Compound, Space group, Case, Method, Computed Kane energy E_P of the lowest direct interband transition [eV]
TlAsSe2, "Cm, #8", "gap: HSE06, wavelength: 589, thickness: 500", r²SCAN, 1.99
Cs2Ag3I7, "Pm, #6", -, r2SCAN+rVV10, 0.01
KP2N3F2, Pnc2, "gap: HSE06, wavelength: 589, thickness: 500", r²SCAN, 1.34
K2TeI2Cl4, I4/m, -, r²SCAN, 2.61